First-principles data

* TiHf3N4 in R-3m, under biaxial strain of +2% in the (0001) plane: DFT-PBE calculated band gap 0.00 eV
* MoW3S6Se2 in Imm2, under biaxial strain of +1% in the (010) plane: PBE+D3(BJ) effective mass of electrons 0.56 m₀